DFT results

CrB-type ZrNi, structure optimized with r2SCAN, axes chosen so that b > c > a; DFT-PBEsol (remark: the lattice has imaginary phonons at 295 K in one or more functionals); ballistic conductance per unit area across the (111) plane 0.521 ×10¹⁵ S/m²
stack of monoclinic HfO2(010) between W(110) electrodes with 5.6 more O per nm², interface no. 1; LAK (remark: one small model of the interface; the same calculation in HSE06 failed its lab check); electron Schottky barrier height at the metal/oxide interface 1.19 eV
amorphous MoO$_3$ with 4.1 × 10¹⁴ OH/cm² (model of Mo native oxide), reaction [C2H3O2]* + Hf(NMe2)4 → NMe2* + [C2H3O2]Hf(NMe2)3* (Hf(NMe2)4 = tetrakis(dimethylamido)hafnium) at a full inhibitor layer of acetic acid (bound by AcOH + OH* → C2H3O2* + H2O; 4.1 per nm²), surface cell area 1.46 nm²; rev-vdW-DF2//r²SCAN+rVV10 (remark: not checked against measurements; a lower path may exist; from a constrained structure, not a true saddle; includes a rearrangement of the surface; one patch of a glass that a learned potential made; the reference layer relaxed to a lower form); E$_{TS}$ − E$_{IS}$, with the adsorbed state as initial state (IS) 0.25 eV
bare TiN(100) slab, reaction [C6H13S]* + MoO2Cl2 → Cl* + [C6H13S]MoO2Cl at a full inhibitor layer of hexanethiol (bound by HexSH → C6H13S* + ½ H2; 5.6 per nm²), less one molecule per cell,, 1.78 nm² slab cell, gas phase at 10 Pa; transition-state theory on rev-vdW-DF2//r²SCAN+rVV10 (remark: not checked against measurements; a lower path may exist; from a constrained structure, not a true saddle; its electronic state is in doubt; the top may be a constrained point on the way into the layer; with estimated vibrations); log10 of the net rate per site in s⁻¹ at 250 °C, for this reaction in the absence of competing ones -11.7; log10 of the net rate per site in s⁻¹ at 400 °C, for this reaction in the absence of competing ones -5.8; log10 of the net rate per site in s⁻¹ at 550 °C, for this reaction in the absence of competing ones -2.0
polar orthorhombic HfO$_2$ (space group 29) with cation-site Y at 6.25% and compensating O vacancies on 1.56% of the O sublattice, film orientation (001), biaxial strain -2%, alloy model: one Hf$_{30}$Y$_2$O$_{63}$ SQS, domain state: single, tensor axes: 1 = long axis, 3 = P direction from the fluorite reference; DFT-PBEsol (remark: not checked against measurements); effective thin-film piezoelectric coefficient d$_{33}$,f (substrate-clamped, along the surface normal) -1.85 pm/V
low-density amorphous structure of InGaZnO$_4$ at 4.75 grams per cubic centimetre, O atom (neighbours Ga at 1.83 Å (which has 4 O), Zn at 1.94 Å (4 O), In at 2.08 Å (4 O)), quenched, defect-free, sample ID 4, 1 eV broadening applied, energy calibrant: measured ZnO peak; r²SCAN with a full core hole (remark: not checked against measurements; a learned potential made the glass); O K-edge σ$_{abs}$ at peak 1 of 3 1.04 Mb; O K-edge absorption cross section at the 2nd of 3 peaks 0.76 Mb; O K-edge XAS peak height (absolute cross section, 3rd of 3 peaks) 0.42 Mb
excess oxygen atom in a-Ta$_2$N, mean of the supercells, without zero-point correction; PBEsol on rescaled r²SCAN geometries (remark: not checked against measurements; for H in metallic glasses such barriers are mostly above the measured ones; a learned potential made the glass); energy barrier to permeation per permeating atom measured from gas-phase O$_2$ (S = 1) -2.09 eV
amorphous indium-zinc oxide (1:2 In:Zn), O atom (bonded to 2 In and 2 Zn; 2.77 Å from the defect) at interstitial H (charge -1; as H on metal; nearest metals In at 1.9 Å, In at 1.9 Å, In at 3.1 Å, Zn at 3.1 Å and Zn at 3.2 Å); DFT-r2SCAN (remark: not checked against measurements; a learned potential made the glass; usually not the lowest form at this charge; without the cell's charged background, about 0.2 eV higher per unit of positive charge; with the core hole its sign may differ); initial-state O 1s core-level binding energy shift relative to the O average in the defect-free film -0.18 eV; change in the atom's initial-state O 1s binding energy on introducing the defect -0.07 eV
CuAuSn (I4/mmm), (100) surface orientation, [010] transport direction, no grain boundaries, purely diffuse surface scattering; r²SCAN + a Boltzmann size-effect model (remark: not checked against measurements; its bulk resistivity comes from a calculation that missed its lab check); film resistivity ρ at t = 5 nm, T = 295 K 21.6 μΩ-cm; film resistivity ρ at t = 10 nm, T = 295 K 15.4 μΩ-cm; film resistivity ρ at t = 20 nm, T = 295 K 12.1 μΩ-cm
gas-phase silylation reaction WF$_6$ + SiH$_2$Cl$_2$ → W(SiHCl$_2$)F$_5$ + HF; ωB97X-D3(BJ); entropy change of the reaction at 298 K and 1 bar -0.2 J/(mol K); ΔZPVE from reactants to products -1.6 kJ/mol
hydroxylated monoclinic HfO2(-111), with 2.3 terminal OH and 2.3 bridging OH per nm², N atom (bonded to 2 C) of intact adsorbed 1,2,4-triazole, coverage 0.76 per nm²; r²SCAN+rVV10; min. N-C bond distance 1.33 Å; max. N-C bond distance 1.34 Å; perpendicular height above the outermost heavy atom of the adsorbate-free substrate 2.7 Å
In-substituted wurtzite AlN (33.3% cation-site substitution), zero pressure, one Al$_{32}$In$_{16}$N$_{48}$ SQS; DFT (LDA); v$_L$ along c at constant D 8.38 km/s
thermal Mo ALD on Mo(110) (Mo(acac)3 + Zn(C$_2$H$_5$)$_2$), doses: 10 Pa for 2 s then 100 Pa for 10 s, with 5 s purges, acac: acetylacetonate; a mean-field microkinetic model on r²SCAN+rVV10//rev-vdW-DF2 (worse than guessing on published processes) (remark: this model missed its lab check; the precursor already loosens a ligand as it lands; the model has no sink for the precursor's carbon, so any that stays limits growth; the cycles deposit an excess of the co-reactant's metal, with solid C favoured); net GPC (Mo, 100 °C) 0.00 atoms/nm²
clean (010)-oriented NiSi surface (Pnma convention, b shorter than a and c), C atom (in C2H5Ga; bonded to 3 H and C) of reacted GaEt3 (split into C2H5Ga (on Ni) and 2 × C2H5 (on Si)), coverage = 0.89/nm2; r²SCAN+rVV10 (remark: the thin slab distorts; the surface is metastable, as it has a lower form; other products may be lower); r(C-H) 1.09 Å; C-C bond distance 1.53 Å; perpendicular height above the outermost heavy atom of the adsorbate-free substrate 3.9 Å
ordered GeSe$_{0.75}$S$_{0.25}$ (P-1), interstitial boron, chemically ordered alloy; G0W0 from r²SCAN + r²SCAN+rVV10 relaxation energies (remark: a lower state may be missing; a charge may not be stable; not converged with the cell's size; not checked against measurements); ε(2−/−) − E$_v$ 1.00 eV; ε(3−/2−) − E$_v$ 1.19 eV
AlCp adsorbed on Al-terminated Al3Ti(110); rev-vdW-DF2 (remark: this method missed its lab check on binding energies); adsorption Gibbs free energy ΔG$_{ads}$(T, p) at T = 200 °C and p = 10 Pa, harmonic approximation -0.71 eV; adsorption Gibbs free energy ΔG$_{ads}$(T, p) at T = 300 °C and p = 10 Pa, harmonic approximation -0.47 eV; adsorption Gibbs free energy ΔG$_{ads}$(T, p) at T = 400 °C and p = 10 Pa, harmonic approximation -0.24 eV